Computed values

SG4 run on MoIr2Co (#63), (001)-plane biaxial strain: +0.75% finished: average DOS within approximately ±0.2 eV of the Fermi level = 0.870 states/eV per atom, ΔE vs. the undeformed cell = 2.954 meV per atom, average in-plane stress (σxx + σyy)/2 (tensile > 0) = 4.823 GPa
optB88-vdW run on TiAgAl (#194) finished: average DOS within approximately ±0.2 eV of the Fermi level = 0.976 states/eV per atom, GH = 51.47 GPa, Young's modulus (Voigt–Reuss–Hill average) = 133.8 GPa, elastic stiffness coefficient c11 = 202.4 GPa, elastic stiffness coefficient c12 = 87.63 GPa, elastic stiffness coefficient c13 = 68.58 GPa
LDA run on Mg5NiIn (#123), (001)-plane biaxial strain: -1.5% finished: average DOS within approximately ±0.2 eV of the Fermi level = 0.402 states/eV per atom
PBEsol run on Co4Ni5Pt (#38), applied [100]–[001] shear of +3.6% finished: average DOS within approximately ±0.2 eV of the Fermi level = 1.087 states/eV per atom, spin polarization P close to the Fermi level = -67.91 %, highest spin magnetic moment among all atomic sites = 1.754 μ_B, ΔE vs. the undeformed cell = 6.944 meV per atom, shearing stress = 5.625 GPa
r2SCAN run on Nb2SiC (#194), +2% (0001) biaxial strain, out-of-plane dimension fixed finished: average DOS within approximately ±0.2 eV of the Fermi level = 0.333 states/eV per atom, ΔE vs. the undeformed cell = 14.76 meV per atom, average in-plane stress (σxx + σyy)/2 (tensile > 0) = 8.194 GPa
r2SCAN run on Mo2Au (I4/mmm), at 10 GPa finished: average DOS within approximately ±0.2 eV of the Fermi level = 0.648 states/eV per atom, avg. Fermi velocity vF = 5.933 10⁵ m/s
HSE06 run on Hf3Nb3Pt2 (#25), ε_[010] = -1.5%, uniaxial finished: average DOS within approximately ±0.2 eV of the Fermi level = 0.389 states/eV per atom, ΔE vs. the undeformed cell = 4.066 meV per atom, stress along the uniaxial loading direction (positive for tension) = -4.836 GPa
LDA run on NiS2 (#186), ε_[11-20] = -3.6%, uniaxial finished: average DOS within approximately ±0.2 eV of the Fermi level = 0.396 states/eV per atom
WC run on ThCr2Si2-type BaRh2As2 (#139) finished: average DOS within approximately ±0.2 eV of the Fermi level = 0.682 states/eV per atom
PBEsol run on wurtzite MnS, pressurized to 1.5 GPa (remark: not the ground state) finished: average DOS within approximately ±0.2 eV of the Fermi level = 0.569 states/eV per atom, avg. Fermi velocity vF = 2.012 10⁵ m/s, spin polarization P close to the Fermi level = -43.94 %, highest spin magnetic moment among all atomic sites = 4.218 μ_B, MAE (positive for easy axis) = -0.011 meV per atom, E_MCA/V (easy axis positive) = -0.085 MJ/m³; vs measured: MnS (wurtzite, P63mc) at ambient pressure: ordered moment 5 μB (for Mn)
HSE06 run on Hf2ZrCo (#36), uniaxially strained by -2.4% along [100], zero transverse strain finished: average DOS within approximately ±0.2 eV of the Fermi level = 0.730 states/eV per atom, ΔE vs. the undeformed cell = 7.485 meV per atom, stress along the uniaxial loading direction (positive for tension) = -5.356 GPa
HSE06 run on Hf6HgBi2 (#189), at the lattice parameters of Hf6ZnBi2 finished: average DOS within approximately ±0.2 eV of the Fermi level = 0.417 states/eV per atom
r2SCAN-L run on NbSiC2 (#160), at the lattice parameters of TiSiC2 finished: average DOS within approximately ±0.2 eV of the Fermi level = 0.435 states/eV per atom, avg. Fermi velocity vF = 3.393 10⁵ m/s
r2SCAN+SOC run on NiAs-type NbS finished: average DOS within approximately ±0.2 eV of the Fermi level = 0.661 states/eV per atom
r2SCAN run on CaAuGe2 (Cmcm), on the lattice of SrAuGe2 finished: average DOS within approximately ±0.2 eV of the Fermi level = 0.351 states/eV per atom
WC run on Ta5Mn4Co (#123), pressurized to 16 GPa finished: average DOS within approximately ±0.2 eV of the Fermi level = 0.399 states/eV per atom, spin polarization P close to the Fermi level = 15.34 %, highest spin magnetic moment among all atomic sites = 1.171 μ_B